Simulation summary

Within DFT-PBE, ZrFeSi (Pnma) is found to have an atomic volume of 14.9 A^3/atom. InPO$_{4}$·H$_{2}$O (P-1) was studied in DFT-PBE, where its ΔE$_{f}$ equals -1.68 eV/atom. MgCoO$_{2}$ (C2/c) (element: Co) was studied in r2SCAN+U, where its electric field gradient V$_{zz}$ at the Co site equals 10.42 10²¹ V/m², its cobalt quadrupole asymmetry parameter equals 0.30, its ⁵⁹Co quadrupole coupling constant equals 105.86 MHz and its resonance frequency of the highest NQR transition of ⁵⁹Co equals 22.48 MHz. H$_{2}$SiO$_{2}$ (P6$_{1}$22) was studied in DFT (r2SCAN), where its ΔE$_{f}$ equals -1.79 eV/atom. Within r2SCAN+rVV10, Y$_{7}$Rh$_{5}$Te$_{8}$ (Amm2) is found to have an incompressibility of 69 GPa. TaIr$_{3}$ (P6$_{3}$/mmc) was studied in DFT (r2SCAN), where its ρ equals 21.23 g/cc, its energy above the convex hull of competing phases equals 14 meV per atom, its atomization energy per atom equals 8.07 eV/atom and its density of states at the Fermi energy equals 0.32 per eV per atom. In the lab, TaIr3 (Pm-3m) shows a density of 20.6 g/cm³ (approximate). Zr$_{4}$SiTe$_{2}$ (I4/mcm) was studied in DFT-PBE, where its atomic volume equals 22.4 A^3/atom. NaOsSiO5 (C2/c) was studied in DFT (r2SCAN), where its ρ equals 5.78 g/cc, its energy above the convex hull of competing phases equals -2 meV per atom and its atomization energy per atom equals 5.55 eV/atom. Cd(OH)2·H2O (Cmc21) was studied in r2SCAN+D3, where its ρ equals 3.91 g/cc and its energy above the convex hull of competing phases equals 23 meV per atom. Within DFT (r2SCAN), CsLiWO4 (I-4) is found to have an atomic volume of 20.6 A^3/atom. Within rev-vdW-DF2, MgCl$_{2}$·H$_{2}$O (Pmn2$_{1}$) is found to have an atomic volume of 15.5 A^3/atom. FeAsO$_{4}$ (Imma) (element: Li) was studied in r2SCAN+U, where its average Li binding energy at interstitial sites equals 3.64 eV/atom, its average lithium insertion voltage equals 3.64 V, its volumetric strain ΔV/V$_{0}$ due to filling with Li equals 6.0 %, its lithium atoms accommodated per host formula unit equals 0.5 and its V$_{avg}$ for Li intercalation equals 3.64 V.